Simulation summary

Compound; Space group; Case; Method; Result
gamma-GaSe; -; -2% biaxial strain parallel to (0001); PET-OMAD-S+D3(BJ) (machine-learned potential); "strain energy per atom 7.352 meV per atom; mean in-plane normal stress in the tension-positive convention -2.670 GPa"
tetragonal NbOCl₃; P4̄2₁m; +1.2% axial strain in the [100] direction; r2SCAN+D3(BJ); "strain energy per atom 0.041 meV per atom; uniaxial stress (tension positive) 0.161 GPa"
rhombohedral YAlO₃; R3̄c; (0001) plane strained biaxially by +2%, remaining dimensions unchanged; GGA-PBE; "strain energy per atom 12.71 meV per atom; mean in-plane normal stress in the tension-positive convention 9.452 GPa"
InGa3Sb4; P3m1; -1.5% biaxial strain in the (0001) plane; GGA-PBE; "strain energy per atom 4.494 meV per atom; mean in-plane normal stress in the tension-positive convention -1.508 GPa"
In2Ga2Sb3P; R3m; +4.5% uniaxial strain along [11-20], other dimensions held; PET-OMAD-S (machine-learned potential); "strain energy per atom 14.51 meV per atom; uniaxial stress (tension positive) 3.402 GPa"
monoclinic Ge₁₅Si; Pm; -4.5% axial strain in the [010] direction; GGA-PBEsol; "strain energy per atom 18.53 meV per atom; uniaxial stress (tension positive) -5.782 GPa"
orthorhombic Sn₃SiO₈; Cmmm; +2% axial strain in the [001] direction; PW91; "strain energy per atom 4.322 meV per atom; uniaxial stress (tension positive) 5.859 GPa"
Li2CdSiS4; I-4; -2% uniaxial strain along [001]; PBE+D3(BJ); "strain energy per atom 0.712 meV per atom; uniaxial stress (tension positive) -0.521 GPa"
cubic Fe₇Ni; Im3̄m; +3% strain along the [110] axis, no transverse cell relaxation; EAM (force field); "strain energy per atom 9.074 meV per atom; uniaxial stress (tension positive) 8.037 GPa"
orthorhombic Fe₄Co; Fmmm; +2% strain along the [010] axis, no transverse cell relaxation; MACE-MPA-0 (machine-learned potential); "strain energy per atom 5.415 meV per atom; uniaxial stress (tension positive) 7.255 GPa"
rhombohedral In₄GaSb₅; R3m; +1% axial strain in the [112̄0] direction; PET-OMAD-S (machine-learned potential); "strain energy per atom 0.557 meV per atom; uniaxial stress (tension positive) 0.535 GPa"
trigonal In₆SbAs₅; P3m1; -3% axial strain in the [0001] direction; PBE+D3(BJ); "strain energy per atom 6.716 meV per atom; uniaxial stress (tension positive) -2.389 GPa"
monoclinic In₂AlN₂As; Pm; -0.8% biaxial strain parallel to (010); MACE-MPA-0 (machine-learned potential); "strain energy per atom 1.111 meV per atom; mean in-plane normal stress in the tension-positive convention -1.278 GPa"
GeC; -; isolated sheet, uniaxially strained by +0.8% along a shortest lattice vector; GGA-PBEsol; "strain energy per atom 1.136 meV per atom; 2D uniaxial stress σ (positive in tension) 1.140 N/m"
La2Ti2O7; Cmc21; -0.75% biaxial strain in the (001) plane; PET-OMat-S (machine-learned potential); "strain energy per atom 0.942 meV per atom; mean in-plane normal stress in the tension-positive convention -1.585 GPa"
hexagonal GeSi₃; P6̄m2; (112̄0) plane strained biaxially by +1.5%, remaining dimensions unchanged; Tersoff (force field); "strain energy per atom 6.225 meV per atom; mean in-plane normal stress in the tension-positive convention 3.120 GPa"